Simulation summary

| formula | theory | enthalpy of bond dissociation at 298 K [kJ mol⁻¹] |
|---|---|---|
| gas-phase reaction ZnEt → Zn + Et | r2SCAN-D4//PBE0-D3(BJ) | 51.1 |